Compound	Symmetry	Case	experiment	Functional	Result
Zn2NCl	R3m	+2% biaxial strain in the (0001) plane	-	PBE+D3(BJ)	average volume per atom 17.0 Å³ per atom
hexagonal boron nitride	-	-3% uniaxial strain along [1-100]	unstrained BN (hexagonal, P63/mmc): band gap 5.9 eV (direct)	HSE06@PBE	computed band gap Eg 4.87 eV
ordered RuNiGe0.5Si1.5	Pm, #6	-	-	PW91	average volume per atom 13.5 Å³ per atom
MgPb2S2Se	Imm2, #44	+0.5% biaxial strain in the (100) plane	-	MACE-MPA-0 (machine-learned potential)	average volume per atom 25.4 Å³ per atom